{"compound": "ZnHgIn₈Sb₈Se₂", "space_group": "Cm, monoclinic", "method": "HSE06", "remark": "doubtful: it includes the strain energy of another functional's geometry", "HgIn₄Sb₄Se–ZnIn₄Sb₄Se mixing energy (R3m endmembers as reference) [meV/atom]": -3.436}